Simulation summary

Crystal	Space group	System	Theory	Remark	Result
Na–Sb pair (neutral atoms, isolated)	-	lowest electronic state found, relative to the separated-atom limit	scalar-relativistic MP2	not checked against measurements	interaction energy (0.5 Å apart) 1082.6 eV; interaction energy (0.6 Å apart) 622.4 eV; interaction energy (0.7 Å apart) 385.2 eV; interaction energy (0.8 Å apart) 247.7 eV; interaction energy (0.9 Å apart) 156.0 eV; interaction energy (1 Å apart) 98.18 eV
aqueous Si(CH=CH2)(OH)2-OSiH3	-	initial state, bond at the dash not yet attacked	ωB97M-V/SMD//B3LYP-D4	-	Si-O Wiberg bond order (bond to the leaving group) 0.72; intrinsic atomic orbital charge on the central Si 1.85 e; intrinsic atomic orbital charge on the leaving O -1.02 e; HOMO energy -10.318 eV; LUMO energy (may be a diffuse state) 0.797 eV
clean TiSi2(001) with the C54 structure	-	(ethylcyclopentadienyl)(pyrrolyl)ruthenium adsorbed, 1.57 nm² supercell, gas pressure 10 Pa	transition-state theory on rev-vdW-DF2//r2SCAN+rVV10	not checked against measurements; the adsorbed molecule has a nearly broken bond; the slab has a lower form	log10 of the equilibrium fractional coverage by the intact molecule, ignoring reactions (250 °C) 0.0
beta-Si3N4	P63/m	Ta on Si's site, charge 0, spin 1/2, about Cs symmetry, nucleus: N with 3 Si at 1.74 to 1.76 Å, 3.16 Å from the atom with the most spin	HSE	-	principal ¹⁴N hyperfine value (smallest in size) 8.83 MHz; principal ¹⁴N hyperfine value (middle in size) 8.90 MHz; principal ¹⁴N hyperfine value (largest in size) 11.4 MHz; core-polarization part of the isotropic ¹⁴N hyperfine coupling -0.44 MHz
amorphous oxide with a metal composition of In:Ga:Zn = 4:2:3	-	hydroxyl's O at interstitial H (charge +1)	r2SCAN with a full core hole	such values missed their lab check; a learned potential made the glass; some sites aren't minima in HSE06; some sites include a lasting rearrangement of the glass	onset of the O K-edge absorption (where the cross-section reaches 0.25 Mb, with 1 eV broadening, calibrated to ZnO's measured peak, mean over 16 sites) 533.33 eV; onset of the O K-edge absorption (where the cross-section reaches 0.25 Mb, with 1 eV broadening, calibrated to ZnO's measured peak, lowest of 16 sites) 532.55 eV; onset of the O K-edge absorption (where the cross-section reaches 0.25 Mb, with 1 eV broadening, calibrated to ZnO's measured peak, highest of 16 sites) 533.95 eV; scatter (1σ) of the onset of the O K-edge absorption (over 16 sites) 0.33 eV; onset of the O K-edge absorption (where the cross-section reaches 0.25 Mb, with 1 eV broadening, calibrated to ZnO's measured peak, mean over the 3 sites where it's bonded to 2 In and 1 Zn) 533.17 eV; onset of the O K-edge absorption (where the cross-section reaches 0.25 Mb, with 1 eV broadening, calibrated to ZnO's measured peak, mean over the 6 sites where it's bonded to 1 In and 2 Zn) 533.36 eV
dissociation of MoSF2 into MoF2 and S in the gas phase	-	-	ωB97M-V//ωB97X-D3(BJ)	not checked against measurements	bond dissociation energy at 0 K 4.51 eV
α-quartz SiO2(10-10) with 7.6 vicinal silanols per nm²	-	reaction O-H* + SiMe3(NMe2) → O-SiMe3* + HNMe2 (first ligand exchange), 1.31 nm² slab cell	HSE06-D3(BJ)//r2SCAN+rVV10	not checked against measurements	adsorption energy before reaction (negative if bound) -0.98 eV; reaction energy (from the separated reactants to the separated products, at the best site found) -0.93 eV
product complex of the gas-phase ligand exchange Rh(acac)(cod) + BH3 → RhH(cod) + BH2OC(CH3)(CHC(CH3)(O))	-	singlet; acac: acetylacetonate, cod: 1,5-cyclooctadiene	r2SCAN-D4//ωB97X-D3(BJ)	not checked against measurements	enthalpy at 298 K relative to the separated reactants -121.0 kJ/mol